Calculations on the reaction [C5HF6O2]* + MoCl5 → Cl* + [C5HF6O2]MoCl4 at a full inhibitor layer of hexafluoroacetylacetone (enol) (bound by Hhfac + NH2* → C5HO2F6* + NH3; 1.7 per nm²), less one molecule per cell, on amorphous Si3N4 surface with 4.3 NH2 nm⁻² and 4.3 NH nm⁻² (lateral cell area: 1.16 nm²) with r2SCAN+rVV10 (remark: one patch of a glass that a learned potential made; other bonds change too; the slab has a lower form) yield a Bader charge of the reacting Si atom at the transition state of 3.12 e, a Bader charge of the reacting O atom at the transition state of -1.20 e, a Bader charge of the reacting Mo atom at the transition state of 1.88 e and a Bader charge of the reacting Cl atom at the transition state of -0.74 e.

With r2SCAN+rVV10, we obtain for the reaction Mo(CO)6 → MoC6O6* (in which the surface's Si-O bond parts) on SiO2 (amorphous, dried, strained exposed Si, 1.4 free OH/nm²) (lateral cell area: 1.45 nm²) (remark: one patch of a glass that a learned potential made; the slab has a lower form) a Bader charge of the reacting Si atom at the transition state of 3.34 e and a Bader charge of the reacting C atom at the transition state of 0.89 e.